Simulation summary

With r2SCAN with HSE06 band edges, we obtain for Y_{Ba} in CaBa₂F₆ [Immm] a charge-state transition level (+/0) referenced to the VBM of 7.83 eV, a charge-state transition level (+/0) under the CBM of 0.83 eV, a charge-state transition level (0/-) referenced to the VBM of 8.00 eV, a charge-state transition level (0/-) under the CBM of 0.66 eV, a charge-state transition level (-/2-) referenced to the VBM of 8.26 eV and a charge-state transition level (-/2-) under the CBM of 0.40 eV. With r2SCAN, we obtain for Y_{Al} in sapphire (aluminum oxide) a charge-state transition level (+/0) referenced to the VBM of -0.07 eV. Calculations on S on Hg's site in Ag2HgSiS4 [I-42m] with HSE06 yield a charge-state transition level (0/2-) referenced to the VBM of 1.28 eV and a charge-state transition level (0/2-) under the CBM of 0.25 eV. Calculations on Co_{Zr} in ZrOTe [P4/nmm] with r2SCAN+rVV10 with HSE06 band edges yield a charge-state transition level (0/-) referenced to the VBM of 0.35 eV and a charge-state transition level (0/-) under the CBM of 0.94 eV. Calculations on Li on Sr's site in Sr2B5O9(OH)·H2O [P1] (site 1a at 0.0 0.81 0.48) with DD-RSH-CAM (remark: further charges may be stable) yield a charge-state transition level (0/-) referenced to the VBM of 3.28 eV and a charge-state transition level (0/-) under the CBM of 6.25 eV. With HSE06, we obtain for F_{S} in CdCu₂GeSe₂S₂ [Fmm2] a charge-state transition level (+/-) referenced to the VBM of 1.05 eV and a charge-state transition level (+/-) under the CBM of 0.17 eV. Calculations on Ta_{Mg} in trirutile-type magnesium tantalate with HSE06 (remark: further charges may be stable) yield a charge-state transition level (3+/2+) referenced to the VBM of 3.84 eV, a charge-state transition level (3+/2+) under the CBM of 0.56 eV, a charge-state transition level (2+/+) referenced to the VBM of 4.01 eV and a charge-state transition level (2+/+) under the CBM of 0.39 eV. Calculations on V_{O} in SrSn₂Cl₆·5H₂O [C2/c] with HSE06 (remark: further charges may be stable) yield a charge-state transition level (2+/0) referenced to the VBM of 1.22 eV and a charge-state transition level (2+/0) under the CBM of 3.60 eV. With r2SCAN, we obtain for a nearest-neighbor Ca_{Ga}–Si_{Ga} pair in beta-gallium(III) oxide a charge-state transition level (+/0) referenced to the VBM of -0.09 eV. With HSE06, we obtain for Sᵢ in NdTlS₂ [R3̄m] (remark: further charges may be stable; 4f levels left out) a charge-state transition level (0/2-) referenced to the VBM of 1.26 eV and a charge-state transition level (0/2-) under the CBM of 0.90 eV. With DD-RSH-CAM, we obtain for Hᵢ in SnMg₆O₈ [Fm3̄m] (remark: further charges may be stable; The perfect crystal gains by a distortion that a defect or a carrier set off in another calculation, so it is probably unstable at 0 K, and these numbers are for the undistorted form) a charge-state transition level (+/-) referenced to the VBM of 6.47 eV and a charge-state transition level (+/-) under the CBM of 1.03 eV. Calculations on Al_{Zn} in GaZn₂AgO₄ [I4̄2m] with HSE06 (remark: further charges may be stable) yield a charge-state transition level (+/0) referenced to the VBM of 1.62 eV and a charge-state transition level (+/0) under the CBM of 0.03 eV.